Computed values

crystal, space group, case, method, remark, result
(010) Rb2HOBr surface, "P21/m, No. 11", 6.6 Å film, hybrid DFT (HSE06), -, theoretical minimum direct band gap 4.185 eV
(10-10) Mo2FeRbO8 surface, "P-3, No. 147", 4.9 Å film, DFT-PBEsol, not the ground state, ionization potential 6.6 eV
PdCu4In, F-43m, "neutral H interstitial, 24-atom cell", DFT (r2SCAN), -, "near-Fermi-level density of states (DOS, window half-width ≈ 0.4 eV) 0.320 states/eV per atom"
Ti4BiN2S, P-6m2, -, r²SCAN+SOC, doubtful: it includes the strain energy of another functional's geometry, enthalpy of formation -1.4 eV per atom